DFT results

La2Zn3In (space group Fmmm, #69) was studied in DFT-r2SCAN, where its magnetic moment equals 0.1 μB per atom. CoSnF6·6H2O (space group P-1, #2) was studied in r2SCAN+U+rVV10, where its separation of the two highest valence bands in the VBM spin channel equals 0.09 eV and its energy separation between the spin-up and spin-down valence-band maxima equals 0.59 eV. Sr2LaMn2O7 (space group I4/mmm, #139) was studied in DFT-HSE06, where its calculated Eg (one spin channel) equals 4.17 eV. Within DFT-r2SCAN, La5RhAu2 (space group Pbam, #55) is found to have a formation energy of -0.7 eV per atom. Ti2Rh3Ge (space group Cmmm, #65) was studied in DFT-r2SCAN, where its real part ε1 of the complex permittivity for 633 nm light equals 12 and its ε2 at 633 nm equals 24. Within r2SCAN+U, Li2Mn(SO4)2 (space group P21/c) is found to have an AFM–PM transition temperature TN of 6.1 K, a magnetic transition temperature from mean-field theory (MFT) of 9.1 K, a Curie-Weiss temperature θCW of -12 K, a bandwidth of the spin-wave dispersion of 1.1 meV, a maximum magnon propagation speed of 0.70 km/s and a minimum magnon velocity v_min of 0.19 km/s. LaYAgAu (space group F-43m, #216) was studied in DFT-r2SCAN, where its reflectance dip wavelength equals 540 nm and its reflectance at the dip equals 39 %. The Mössbauer hyperfine parameters of 237Np in NpH3F9 (space group Cc, #9) was studied in r2SCAN+rVV10, where its Np Mössbauer shift δ (w.r.t. NpAl2) equals -66 mm/s.